| formula | space group | system | functional | remark | result |
|---|---|---|---|---|---|
| Ru | Fm-3m | substitutional Si on the Ru site at the (111) intrinsic stacking fault | RPBE on rescaled r2SCAN geometries (VASP) | not checked against measurements; the reference site may not be converged | E_seg at the site nearest the fault plane, negative for binding 0.253 eV; minimum segregation energy among sites near the fault, negative if attractive -0.044 eV |
| gas-phase ion-pair formation e⁻ + GeCl2(thf) → GeCl2⁻ + THF⁺ + e⁻ | - | thf: tetrahydrofuran | B2GP-PLYP-D3(BJ)//ωB97X-D3(BJ) | not checked against measurements | thermodynamic threshold energy at 0 K 8.77 eV |
| amorphous SiO2 with 4.1 OH groups/nm² | - | surface O atom (bonded to Si, and to Zr of the adsorbate; 0.4 Å below the adsorbate-free surface's top heavy atom; one of 2 alike) beside the adsorbed product of the step O-H* + O-Zr(NMe2)3* → (O)2Zr(NMe2)2* + HNMe2 (earlier: Zr(NMe2)4 binds at O-H and loses NMe2 as HNMe2), θ = 0.69 nm⁻² | r2SCAN ΔSCF on r2SCAN+rVV10 geometries | its lab check passed, but had no case like this; one small patch, and a learned potential made the glass; the surface is metastable, as it has a lower form; the product may have lower forms | O 1s core-electron binding energy (CEBE) from the adsorbate-free substrate's vacuum level on a scale anchored to one measured line 536.71 eV; oxygen 1s core-electron binding energy shift (ΔCEBE) from the same level in the substrate -1.49 eV; initial-state contribution to the substrate-referenced oxygen 1s binding-energy shift -0.86 eV; screening component of the substrate-referenced oxygen 1s binding-energy shift -0.63 eV |
| an O vacancy near the interface of amorphous Al2O3 on amorphous InGaZn4O7 | - | 3.0 Å into the amorphous Al2O3 from interface 2, at a site bonded to 3 Al | TASK | one site in one model; one charge is only metastable; includes a wider rearrangement of the stack; not converged with the cell's size; a lower structure may be missing; the same calculation in HSE06 missed its lab check | (+2/+1) charge transition level above the a-InGaZn4O7 VBM 2.97 eV; (+2/0) charge transition level above the a-InGaZn4O7 VBM 2.39 eV |
| amorphous InGaZnO4 (cooled at 3 K/ps) | - | Ga atom (bonded to 4 O; to 5 O without the defect; 1.77 Å from the defect) at an O vacancy (charge 0; the missing O was bonded to 1 In, 1 Ga and 2 Zn; nearest metals In at 1.5 Å, Ga at 1.8 Å, Zn at 2.2 Å, Zn at 2.7 Å and Ga at 3.5 Å) | HSE06 on r2SCAN geometries | such values missed their lab check; a learned potential made the glass; includes a lasting rearrangement of the glass | nuclear quadrupole coupling constant C_Q of ⁷¹Ga 12.4 MHz |
| β-Si3N4 (0001) with surface densities of 6.0 nm⁻² for NH2 and 6.0 nm⁻² for NH | - | surface N atom (bonded to H and Si, and to Si of the adsorbate; accepting an H bond from N, donating an H bond to N; level with the adsorbate-free surface's top heavy atom) beside the adsorbed product of the step N-H* + Si(nPr)(OMe)3 → N-Si(nPr)(OMe)2* + MeOH, θ = 0.67 nm⁻² | r2SCAN ΔSCF on r2SCAN+rVV10 geometries | its lab check passed, but had no case like this; the product may have lower forms | N 1s core-electron binding energy (CEBE) from the adsorbate-free substrate's vacuum level on a scale anchored to one measured line 401.39 eV; nitrogen 1s core-electron binding energy shift (ΔCEBE) from the same level in the substrate 0.97 eV; initial-state contribution to the substrate-referenced nitrogen 1s binding-energy shift 0.52 eV; screening component of the substrate-referenced nitrogen 1s binding-energy shift 0.45 eV |
| a free-standing (110) film of 8 cation layers cut from polar orthorhombic (Pca21) Hf0.5Zr0.5O2 | - | polar axis c, Hf and Zr in alternate planes, with 1 × (O replaced by NH) on each face per 37 Å² cell | r2SCAN+rVV10 | not checked against measurements | interlayer spacing between cation layers 1 and 2 (numbered from the surface, averaged over both faces) 1.330 angstrom; interlayer spacing between cation layers 2 and 3 (numbered from the surface, averaged over both faces) 2.203 angstrom; interlayer spacing between cation layers 3 and 4 (numbered from the surface, averaged over both faces) 1.497 angstrom; interlayer spacing between cation layers 4 and 5 (numbered from the surface, averaged over both faces) 2.119 angstrom |
| hydroxylated monoclinic HfO2(-111), with 2.3 terminal OH and 2.3 bridging OH per nm² | - | N atom (in C10H24MoN3; bonded to 2 C and Mo, and to Hf of the surface) of the adsorbed product of the step O-H* + Mo(NtBu)2(NMe2)2 → O-Mo(NtBu)2(NMe2)* + HNMe2, coverage 0.76 per nm² | r2SCAN on r2SCAN+rVV10 geometries | the product may have lower forms | ground-state Bader charge of N -1.25 e; Bader charge of N with the core hole (hole charge included) -1.19 e; ΔN_Bader of the adsorbate (core-hole state minus ground state, overestimates charge transfer) 0.24 |